Computed values

Calculations on WC (space group P6̄m2) (WC-type phase, under pure shear stress on (112̄0) along [0001]) with r2SCAN yield a shortest W–C bond length at peak stress among bonds present in the unstrained crystal of 2.07 Å and a length of the longest original W–C bond at the stress maximum of 2.46 Å.